Calculated properties

[DFT-r2SCAN] rock-salt TiC, B_{C}–V_{C} center, in the lowest form on its migration path (remark: a rival form or path lies close; not checked against measurements): lowest principal value of the elastic dipole (positive if it expands the crystal) = 3.9 eV, middle principal value of the elastic dipole (positive if it expands the crystal) = 4.6 eV, highest principal value of the elastic dipole (positive if it expands the crystal) = 6.0 eV
[DFT-r2SCAN] monoclinic ZrO₂, Ruᵢ, in the lowest form on its migration path (remark: a rival form or path lies close; the supercell may bias an open shell's anisotropy; not checked against measurements): lowest principal value of the elastic dipole (positive if it expands the crystal) (charge +4, Fermi level at the valence band top) = -3.0 eV, middle principal value of the elastic dipole (positive if it expands the crystal) (charge +4, Fermi level at the valence band top) = 14.9 eV, highest principal value of the elastic dipole (positive if it expands the crystal) (charge +4, Fermi level at the valence band top) = 27.6 eV
[DD-r²SCAN] diamond (C), Co_{C}, in its lowest form at each charge: lowest principal value of the elastic dipole (positive if it expands the crystal) (charge 0) = 17.5 eV, middle principal value of the elastic dipole (positive if it expands the crystal) (charge 0) = 17.8 eV, highest principal value of the elastic dipole (positive if it expands the crystal) (charge 0) = 33.2 eV
[DD-r²SCAN] alpha-Al2O3 (R-3c), Na on Al's site, in its lowest form at each charge (remark: the supercell may bias an open shell's anisotropy; not checked against measurements): lowest principal value of the elastic dipole (positive if it expands the crystal) (charge -1, Fermi level at the valence band top) = 9.7 eV, middle principal value of the elastic dipole (positive if it expands the crystal) (charge -1, Fermi level at the valence band top) = 16.6 eV, highest principal value of the elastic dipole (positive if it expands the crystal) (charge -1, Fermi level at the valence band top) = 21.2 eV